[DFT (r2SCAN)] Zr₈Pd₃Au (#123): enthalpy of formation = -0.48 eV per atom
[DFT (r2SCAN)] RbAgRuF6 (P312): enthalpy of formation = -2.10 eV per atom
[DFT (r2SCAN)] LiTiNiAl (#216): enthalpy of formation = -0.48 eV per atom
[DFT (r2SCAN)] Sr2MgRuO6 (Fm-3m): enthalpy of formation = -2.38 eV per atom
[DFT (r2SCAN)] Fe₂PS₃ (#6): enthalpy of formation = -0.48 eV per atom
[r2SCAN+rVV10] BaAg₂GeTeS₃ (#1): enthalpy of formation = -0.82 eV per atom
[DFT (r2SCAN)] YSc5In3 (P63/mcm): enthalpy of formation = -0.47 eV per atom
[r2SCAN+U] BaLa3Mn4O12 (Im-3m): enthalpy of formation = -2.89 eV per atom
[DFT (r2SCAN)] Zr₂Fe₂RhIrAl₂ (#115): enthalpy of formation = -0.63 eV per atom
[DFT (r2SCAN)] TiZn₃ (#194): enthalpy of formation = -0.22 eV per atom
[DFT (r2SCAN)] LaAlSi (#187): enthalpy of formation = -0.73 eV per atom
[DFT (r2SCAN)] La₂Zn (#63): enthalpy of formation = -0.22 eV per atom
[DFT (r2SCAN)] CrCoGaC (#164): enthalpy of formation = 0.01 eV per atom
[DFT (r2SCAN)] MoPd5Pt2 (Pbam): enthalpy of formation = -0.14 eV per atom
[r2SCAN+rVV10] HgRuBr6 (C2/m): enthalpy of formation = -0.40 eV per atom
[DFT (r2SCAN)] CaLuF₅ (#15): enthalpy of formation = -4.30 eV per atom
[r2SCAN+U] Ni₃Pa₂O₈ (#12): enthalpy of formation = -2.57 eV per atom
[r2SCAN+rVV10] Sr₃Sn₂As₄ (#14): enthalpy of formation = -0.99 eV per atom
[r2SCAN+U] Mn₃OF₅ (#10): enthalpy of formation = -2.72 eV per atom
[r2SCAN+rVV10] RbAgCeCl₆ (#163): enthalpy of formation = -1.94 eV per atom
[r2SCAN+rVV10] Rb2SrPbCl6 (P21/c): enthalpy of formation = -2.22 eV per atom
[DFT (r2SCAN)] Y2Fe3Al (R-3m): enthalpy of formation = -0.12 eV per atom
[r2SCAN+U] CrRhAsO₆ (#163): enthalpy of formation = -1.49 eV per atom
[DFT (r2SCAN)] Sr₂Ni₂In (#71): enthalpy of formation = -0.14 eV per atom
[r2SCAN+rVV10] C16H16N2O2S (P-1): enthalpy of formation = -0.14 eV per atom
[DFT (r2SCAN)] Gd₁₀Si₈O₃ (#191): enthalpy of formation = -1.45 eV per atom
[DFT (r2SCAN)] AgCuO₂ (#10): enthalpy of formation = -0.47 eV per atom
[DFT (r2SCAN)] CaWN₃ (#12): enthalpy of formation = -0.83 eV per atom
[DFT (r2SCAN)] Ti₆C₃P (#11): enthalpy of formation = -0.92 eV per atom
[DFT (r2SCAN)] Ca3Au7Si2 (P2/m): enthalpy of formation = -0.61 eV per atom
[DFT (r2SCAN)] Ba₂Pt₃CuSb₄ (#115): enthalpy of formation = -0.82 eV per atom
[DFT (r2SCAN)] Sc5Ga2Si (I4/mcm): enthalpy of formation = -0.62 eV per atom